r2SCAN gives V5Ru2Ir in I4/mmm a R at λ = 450 nm of 62 %, a R at λ = 550 nm of 62 %, a R at λ = 633 nm of 63 % and a R at λ = 650 nm of 64 %.
r2SCAN+rVV10 gives CsNpBr6 in R-3m an E_f of -1.54 eV atom⁻¹.
r2SCAN gives Sc5Pd2Au in I4/mcm a d_NN(Sc–Pd) of 2.77 Å and a d_NN(Sc–Au) of 3.00 Å.
r2SCAN+U gives Hg2Co2SF6 in Fd-3m a per-atom electron population of the occupied F(2p) states of 5.8 and a mean energy of the filled fluorine 2p states measured from the valence band edge of -3.85 eV.
r2SCAN predicts that BaVS3 in Cc has an opposite-spin valence band edge below the VBM of 0.77 eV and an onset of opposite-spin states above the bottom of the conduction band of 0.19 eV.
r2SCAN+rVV10 gives Rb4Ce3S8 in R-3m a volume of 32.8 A^3/atom.
r2SCAN gives Y8PtAg2 in C2/m a d_NN(Y–Ag) of 2.87 Å and a d_NN(Y–Pt) of 2.93 Å.
r2SCAN+rVV10 shifted to the HSE06 gap predicts that CsKIBr in R3m has a static refractive index n(0) of 1.68, a high-frequency relative permittivity of 2.82, a n(589 nm) of 1.71, an optical anisotropy Δn in the long-wavelength limit of 0.009, a Δn(589 nm) of 0.010 and a V_d of 31.
r2SCAN predicts that FeRh2Se4 in C2/m has an elastic stiffness constant C46 of 3.7 GPa.
r2SCAN gives Sc8Co2Ru in C2/m a K_0 of 86 GPa.
r2SCAN+rVV10 predicts that C8H12ClN3O3S in P21 has an electron mass parallel to the a-axis of 1.6 m₀ and a m_e* (⊥ ab) of 49 m₀.
r2SCAN+rVV10 predicts that RbAuPuSe3 in Cmcm has an E_f of -1.27 eV atom⁻¹.